{"formula": "β-Si3N4", "sg": "No. 176", "case": "pair made of an O substitutional on N and a P substitutional on Si, charge -2, C1 symmetry, atom: the defect's O, with 2 Si as neighbours", "xc": "HSE06 at r2SCAN's lattice", "highest single-atom vibrational wavenumber with all other atoms frozen [cm^-1]": 908}
{"formula": "Si", "case": "pair made of an interstitial Fe atom and an interstitial H atom, charge +1, Cs symmetry, atom: the defect's H, with 2 Si as neighbours", "xc": "r2SCAN", "highest single-atom vibrational wavenumber with all other atoms frozen [cm^-1]": 1384, "ν̃_E (intermediate-stiffness axis, all other atoms fixed) [cm^-1]": 1240, "ν̃_E (softest axis, all other atoms fixed) [cm^-1]": 434}
{"formula": "4H-SiC", "case": "pair made of a F substitutional on C and a Ge substitutional on Si, 4H polytype, charge +3, Cs symmetry, atom: the defect's F, with 3 Si as neighbours", "xc": "r2SCAN", "highest single-atom vibrational wavenumber with all other atoms frozen [cm^-1]": 279, "ν̃_E (intermediate-stiffness axis, all other atoms fixed) [cm^-1]": 241, "ν̃_E (softest axis, all other atoms fixed) [cm^-1]": 203}
{"formula": "GaN", "case": "pair made of an Al substitutional on Ga and an interstitial H atom, charge +1, Cs symmetry, atom: the defect's H, with 1 N and 1 Ga as neighbours", "xc": "r2SCAN", "highest single-atom vibrational wavenumber with all other atoms frozen [cm^-1]": 3449, "ν̃_E (intermediate-stiffness axis, all other atoms fixed) [cm^-1]": 574, "ν̃_E (softest axis, all other atoms fixed) [cm^-1]": 541}
{"formula": "alpha-quartz SiO2", "sg": "No. 154", "case": "pair made of an Al substitutional on Si and an Al substitutional on Si, charge -1, C1 symmetry, atom: the defect's Al, with 4 O as neighbours", "xc": "r2SCAN", "highest single-atom vibrational wavenumber with all other atoms frozen [cm^-1]": 591, "ν̃_E (intermediate-stiffness axis, all other atoms fixed) [cm^-1]": 574, "ν̃_E (softest axis, all other atoms fixed) [cm^-1]": 463}
{"formula": "monoclinic HfO2", "sg": "P21/c", "case": "Si on Hf's site next to Si on Hf's site, charge -2, C1 symmetry, atom: the defect's Si with the longer distance to its nearest O, with 3 O as neighbours", "xc": "r2SCAN", "highest single-atom vibrational wavenumber with all other atoms frozen [cm^-1]": 453, "ν̃_E (intermediate-stiffness axis, all other atoms fixed) [cm^-1]": 404, "ν̃_E (softest axis, all other atoms fixed) [cm^-1]": 377}
{"formula": "alpha-Al2O3", "case": "interstitial C atom, charge 0, C1 symmetry, atom: the defect's C, with 1 O and 2 Al as neighbours", "xc": "r2SCAN", "highest single-atom vibrational wavenumber with all other atoms frozen [cm^-1]": 1055, "ν̃_E (intermediate-stiffness axis, all other atoms fixed) [cm^-1]": 860, "ν̃_E (softest axis, all other atoms fixed) [cm^-1]": 543}
{"formula": "bixbyite In2O3", "case": "pair made of an interstitial F atom and an interstitial H atom, charge 0, C1 symmetry, atom: the defect's F, with 3 In and 3 O as neighbours", "xc": "r2SCAN", "highest single-atom vibrational wavenumber with all other atoms frozen [cm^-1]": 499, "ν̃_E (intermediate-stiffness axis, all other atoms fixed) [cm^-1]": 309, "ν̃_E (softest axis, all other atoms fixed) [cm^-1]": 169}